* trigonal Ge2Te3 (P-31m): r2SCAN+rVV10 shear modulus 10 GPa, Young's modulus 24 GPa
* cubic Sc6Os7Al16 (Fm-3m): r2SCAN+rVV10 shear modulus 87 GPa, Young's modulus 220 GPa
* tetragonal YCo2Si2 (I4/mmm): DFT-r2SCAN shear modulus 109 GPa
* ZnNiGeO4 (Imma): r2SCAN+U shear modulus 84 GPa, Young's modulus 221 GPa
* Ti9O2N4 (P-3c1): DFT-r2SCAN shear modulus 139 GPa, Young's modulus 347 GPa
* tetragonal Zr2Al (I4/mcm): DFT-r2SCAN shear modulus 47 GPa, Young's modulus 124 GPa
* triclinic Mn3Fe9Rh (P1): DFT-r2SCAN shear modulus 64 GPa, Young's modulus 166 GPa
* Co7Ir (Fm-3m): DFT-r2SCAN shear modulus 106 GPa, Young's modulus 272 GPa
* tetragonal Ho2Pd2Pb (P4/mbm): DFT-r2SCAN shear modulus 32 GPa, Young's modulus 87 GPa
* Ti2S3 (C2/m): r2SCAN+rVV10 shear modulus 63 GPa, Young's modulus 154 GPa
* orthorhombic BiSc4Se3 (Pmmm): DFT-PBEsol shear modulus 42 GPa, Young's modulus 107 GPa
* orthorhombic Zr2Cu2Al (Cmmm): DFT-r2SCAN shear modulus 48 GPa, Young's modulus 128 GPa
* Pd4B (C2/c): DFT-r2SCAN shear modulus 38 GPa, Young's modulus 106 GPa
* orthorhombic Fe4Ni (Fmmm): r2SCAN+rVV10 shear modulus 59 GPa, Young's modulus 159 GPa
* orthorhombic DyIrGe (Pnma): DFT-r2SCAN shear modulus 70 GPa, Young's modulus 182 GPa
* orthorhombic ScHf4N5 (Immm): DFT-r2SCAN shear modulus 176 GPa, Young's modulus 434 GPa